{"compound": "Cu2Li2TeO6", "space_group": "C2/m, No. 12", "method": "PBEsol", "average Li-site bond length (6 nearest neighbors) [Å]": 2.183}
{"compound": "FeLiO2", "space_group": "C2/m, No. 12", "method": "PBEsol", "average Li-site bond length (6 nearest neighbors) [Å]": 2.106}
{"compound": "ordered Rb0.5Li0.5BiO2", "space_group": "C2, No. 5", "method": "PBE", "average Li-site bond length (6 nearest neighbors) [Å]": 2.483}
{"compound": "InLiBr2I2", "space_group": "P2/m, No. 10", "method": "PBE+D3(BJ)", "average Li-site bond length (6 nearest neighbors) [Å]": 2.808}